According to r2SCAN, monoclinic Cd3Zn2Se3STe (Cm, No. 8) (+1% [010] uniaxial strain) has a strain energy of 0.449 meV/atom and a uniaxial stress (+ tensile, − compressive) of 0.539 GPa.
According to r2SCAN, 3R-silver gallate (-1.5% [1-100] uniaxial strain) has a strain energy of 1.991 meV/atom and a uniaxial stress (+ tensile, − compressive) of -3.361 GPa.
According to r2SCAN, SrHfO3 (Cmcm) (+2% biaxial strain in the (001) plane) has a strain energy of 10.58 meV/atom and an average in-plane normal stress (+ tensile, − compressive) of 6.170 GPa.
According to SevenNet-l3i5 (machine-learned potential), rhombohedral KZn2BO3Cl2 (R32, No. 155) (+0.75% (0001) biaxial strain) has a strain energy of 0.725 meV/atom and an average in-plane normal stress (+ tensile, − compressive) of 0.717 GPa.